First-principles data

crystal & symmetry & case & functional & remark & result \\
\hline
ZrAl3 & No. 221 & off-center Cl on the Al site & RPBE & not checked against measurements & formation energy relative to the most stable Cl site in the extreme Al-rich limit, where a native defect has zero formation energy 1.25 eV; formation energy relative to the most stable Cl site in the extreme Zr-rich limit, where a native defect has zero formation energy 0.00 eV; relative formation energy of Cl (most stable site = 0) at chemical potentials midway between the two limits 0.51 eV \\
Ge–O bond cleavage in Ge(OH)3-OSi(OH)3 (a cluster model of SiGe oxide) by HCl in aqueous solution & - & explicit solvation by 3 extra waters, 1 molar etchant in preassociated form, associative channel & ωB97M-V/C-PCM//B3LYP-D4 & this method missed its lab check; the change with temperature is unreliable & common logarithm of the transition-state theory (TST) rate per bond per second with 1 molar pre-associated etchant at 80 °C 8.9 \\
Cu & No. 225 & manganese as a solute on the (111) face, Mn_ad attached to the A step, unreconstructed (557) vicinal with 12.4 Å wide terraces, step coverage 1 Mn per 7.6 Å & DFT (PBEsol) & converged only to about 0.04 eV & work function change relative to the clean surface -0.22 eV \\
TaP & No. 109 & freestanding [100]-oriented nanowire, 0.78 nm in diameter,, modeled as a periodic Ta5P5 cell of 10 atoms & DFT (r2SCAN) & - & N(EF) 0.301 states/(eV atom) \\